compound  space group  theory  remark  energy relative to the composition-weighted average of ZrTiO₄ and HfTiO₄ in their Pmc21 forms [meV atom⁻¹]
HfZrTi₂O₈  Pm  GGA-PBE  doubtful: it includes the strain energy of another functional's geometry  -0.029